Calculated properties

Formula & Space group & Case & Functional & Remark & Result & measured \\
\hline
Ti2Ir3CuSi4 & P-4m2 & - & PET-OMat-S (machine-learned potential) & - & volume 15 Å³/atom & - \\
BaPbSn2O6 & #38 & +0.5% (001) biaxial strain & PET-OMat-S (machine-learned potential) & - & energy relative to the unstrained cell 0.496 meV/atom; mean in-plane stress, positive in tension 1.086 GPa & - \\
Y2AgCd & P4/mmm & +2.4% biaxial strain in the (001) plane & r²SCAN & - & strain normal to the (001) plane -2.262 % & - \\
AgCdAlTe3 & #8 & - & HSE & - & lattice constant a 14.93 Å; lattice constant b 4.453 Å; lattice constant c 6.481 Å; density 5.390 g/cm³; mean distance to the nearest neighbour 2.676 Å; β of the conventional cell 115.7 ° & - \\
Cu2InGaS4 & #121 & - & PET-OMAD-S (machine-learned potential) & - & elastic constant C44 39.45 GPa; Poisson's ratio (Hill average) 0.342; longitudinal speed of sound in a polycrystal 4.944 km/s; transverse speed of sound in a polycrystal 2.423 km/s; elastic Debye temperature 301.2 K & - \\
W3Mo4 & #42 & under an applied pressure of 6 GPa & r²SCAN & - & volume 16 Å³/atom & - \\
Ta7Co6 & R-3m & - & EAM (force field) & - & volume 15 Å³/atom & - \\
C6F8O4 & #2 & under uniaxial strain of +1.5% in the [100] direction & rVV10 & - & volume 12 Å³/atom & - \\
In4PbGe3Te4 & #6 & +0.75% (001) biaxial strain & rVV10 & - & calculated band gap 0.0 eV & - \\
BaSrBi4O12 & #12 & -0.8% (001) biaxial strain & optPBE-vdW & doubtful & hole mass (harmonic mean over directions) 4.118 m_e & - \\
baddeleyite-type TaNO & - & under an applied pressure of 15 GPa & GGA-PBEsol & - & hole mass (harmonic mean over directions) 1.305 m_e & - \\
NbMoCu3Al3 & #25 & under uniaxial strain of +1.2% in the [001] direction & HSE & - & calculated band gap 0.0 eV & - \\
C15Bi2O15W3 & #2 & - & vdW-DF3-opt2 & - & calculated smallest direct gap 2.020 eV & - \\
Hf3Sn3S2Se10 & #8 & - & SevenNet-l3i5 (machine-learned potential) & doubtful: it includes the strain energy of another functional's geometry & energy of formation -0.8 eV/atom & - \\
Hf2Si & #140 & under uniaxial strain of +3% in the [100] direction & PET-OMat-S (machine-learned potential) & - & volume 19 Å³/atom & - \\
beta-SnS & - & under uniaxial strain of +0.8% in the [010] direction & r2SCAN+rVV10 & - & lattice constant a 4.062 Å; lattice constant b 11.65 Å; lattice constant c 4.065 Å; density 5.204 g/cm³; mean distance to the nearest neighbour 2.578 Å; shortest distance from Sn to its first shell of neighbours 2.578 Å & unstrained SnS (Pnma): density = 5.08 g/cm³ (288 to 298 K) \\
Ti2S3 & #148 & - & HSE & - & volume 17 Å³/atom & - \\
Ba2FeTaO6 & #225 & ferromagnetic alignment & LDA+U & - & largest spin moment on one atom 4.342 μB & - \\
YSc2Ga2N5 & #160 & - & LAK & - & volume 11 Å³/atom & - \\
hexagonal WC & - & - & LDA (VWN) & - & density of states within about 0.2 eV of the Fermi level 0.153 states/eV per atom; mean Fermi velocity 5.312 10⁵ m/s & - \\
Fe3CoNi12 & #123 & - & GGA-PBEsol & - & net moment 1.1 μB/atom & - \\
Ta2WSi3C6 & #156 & - & PET-OMat-S (machine-learned potential) & without LO-TO splitting & top optical phonon 809 cm-1 & - \\
Ta5W3 & #155 & under uniaxial strain of +2% in the [0001] direction & r²SCAN & - & lattice constant a 7.314 Å; lattice constant c 9.145 Å; density 17.12 g/cm³; mean distance to the nearest neighbour 2.675 Å; shortest distance from W to its first shell of neighbours 2.604 Å; longest distance from W to its first shell of neighbours 3.228 Å & - \\
Cu3Si & #225 & - & r²SCAN & - & volume 12 Å³/atom & - \\